Calculated properties

[PBEsol + Landauer transport] (21-33) twin grain boundary in WC-structured MoP (remark: the same calculation in r2SCAN missed its lab check on pure metals' clean boundaries): specific resistance = 2.10 fΩ m², mean probability of electron backscattering at the interface = 59.9 %, area-normalized Landauer conductance = 0.2857 ×10¹⁵ S/m²
[r²SCAN + Landauer transport] the asymmetric 52.2° grain boundary (5 -11 3)/(-5 -9 7) (Σ31) in bcc W (remark: this method missed its lab check): specific resistance = 1.46 fΩ m², mean electron reflectivity seen from the (5 -11 3) grain = 55.7 %, mean electron reflectivity seen from the (-5 -9 7) grain = 54.9 %, area-normalized Landauer conductance = 0.3776 ×10¹⁵ S/m²
[LAK + Landauer transport] fcc Ir(111)/hcp Ti(0001)/fcc Ir(111) heterostructure with an Ti thickness of 7 atomic planes, stack listed bottom to top, 16:13:16 surface unit cells, maximum strain 1.8%, twist between close-packed rows of successive crystals 14° then 14°, leads twinned (remark: the same calculation in r2SCAN missed its lab check on sharp joins of pure metals; an idealized interface): specific resistance = 4.31 fΩ m², mean probability of electron backscattering at the interface = 88.9 %, area-normalized Landauer conductance = 0.2066 ×10¹⁵ S/m²
[r²SCAN + Landauer transport] Σ37 (610)[001] symmetric tilt grain boundary in fcc Ag (remark: this method missed its lab check): specific resistance = 0.0819 fΩ m², mean probability of electron backscattering at the interface = 6.62 %, area-normalized Landauer conductance = 0.8078 ×10¹⁵ S/m²
[LAK + Landauer transport] Σ13 (431)[-111] symmetric tilt grain boundary in fluorite CoSi2 (remark: the same calculation in r2SCAN missed its lab check on pure metals' clean boundaries): specific resistance = 2.17 fΩ m², mean probability of electron backscattering at the interface = 63.4 %, area-normalized Landauer conductance = 0.2920 ×10¹⁵ S/m²
[PBEsol + Landauer transport] junction of two fcc Cu(111) electrodes with 3 S atoms per nm² between them, bottom to top, close-packed rows parallel, leads twinned (remark: the same calculation in r2SCAN missed its lab check on sharp joins of pure metals; an idealized interface): specific resistance = 0.358 fΩ m², mean probability of electron backscattering at the interface = 28.5 %, area-normalized Landauer conductance = 0.7967 ×10¹⁵ S/m²
[LAK + Landauer transport] Σ13 (431)[-111] symmetric tilt grain boundary in rock-salt TiN (remark: the same calculation in r2SCAN missed its lab check on pure metals' clean boundaries): specific resistance = 0.938 fΩ m², mean probability of electron backscattering at the interface = 54.5 %, area-normalized Landauer conductance = 0.5806 ×10¹⁵ S/m²
[r²SCAN + Landauer transport] asymmetric (-7 -3 2)/(1 -3 2) interface between θ-CuAl2 grains misoriented by 83° (remark: this method missed its lab check on pure metals' clean boundaries; a form of nearly equal energy has another resistance): specific resistance = 0.756 fΩ m², mean electron reflectivity seen from the (-7 -3 2) grain = 41.0 %, mean electron reflectivity seen from the (1 -3 2) grain = 42.2 %, area-normalized Landauer conductance = 0.5503 ×10¹⁵ S/m²
[r²SCAN + Landauer transport] the Σ3 (112)[1-10] symmetric tilt grain boundary in CsCl-type RuAl (remark: this method missed its lab check on pure metals' clean boundaries): specific resistance = 0.655 fΩ m², mean probability of electron backscattering at the interface = 47.2 %, area-normalized Landauer conductance = 0.7213 ×10¹⁵ S/m²
[PBEsol + Landauer transport] [1-10]-tilt symmetric (113) grain boundary in MoSi2 (C11b structure) (remark: the same calculation in r2SCAN missed its lab check on pure metals' clean boundaries; sensitive to the cell, as the crystal has few channels; may not be converged): specific resistance = 17.8 fΩ m², mean probability of electron backscattering at the interface = 72.8 %, area-normalized Landauer conductance = 0.04102 ×10¹⁵ S/m²
[LAK + Landauer transport] bcc Mo(110) / L12 Al3Lu(111) junction, lowest layer listed first, 18 and 4 surface cells matched, strain within 2.3%, close-packed rows parallel (remark: the same calculation in r2SCAN missed its lab check on sharp joins of pure metals; an idealized interface): specific resistance = 1.68 fΩ m², mean probability of electron backscattering into the lower Mo for incidence from that side = 71.3 %, mean backscattering probability for electrons from the upper Al3Lu = 39.4 %, area-normalized Landauer conductance = 0.3289 ×10¹⁵ S/m²
[r²SCAN + Landauer transport] Mo/Cl/Mo sandwich with bcc (001) leads and an Cl coverage of 6.7 atoms/nm², written bottom/top, parallel close-packed rows (remark: this method missed its lab check on sharp joins of pure metals; an idealized interface; a lower electronic state may exist; it has moments that may be an artifact): specific resistance = 1.28 fΩ m², mean probability of electron backscattering at the interface = 61.3 %, area-normalized Landauer conductance = 0.4804 ×10¹⁵ S/m²